{"formula": "bare Cu(111)", "case": "reaction Co(CO)3(NO) → Co(CO)2(NO)* + CO* at a full inhibitor layer of butanethiol (bound by BuSH → C4H9S* + ½ H2; 6.1 per nm²), less one molecule per cell,, 1.48 nm² cell, gas at 10 Pa", "xc": "transition-state theory on optB88-vdW//r2SCAN+rVV10", "remark": "not checked against measurements; from a constrained structure, not a true saddle; the inhibitors move aside, over an unknown barrier; the top may be a constrained point on the way into the layer; with estimated vibrations", "log10 of the rate constant of the reaction from the adsorbed state in s⁻¹ (250 °C)": -3.9}
{"formula": "clean W(110)", "case": "reaction MoO2Br2 → MoO2Br* + Br*, surface cell area 1.13 nm², p = 10 Pa", "xc": "transition-state theory on rev-vdW-DF2//r2SCAN+rVV10", "remark": "this method missed its lab check on sticking probabilities; a higher saddle may lie on the way; a lower, reacted state exists; the saddle may be that of another motion", "log10 of the rate constant of the reaction from the adsorbed state in s⁻¹ (250 °C)": 12.3, "log10 of the reverse rate constant in s⁻¹ (250 °C)": 11.2, "log10 of the forward rate per site in s⁻¹, ignoring the reverse reaction (250 °C)": 4.1}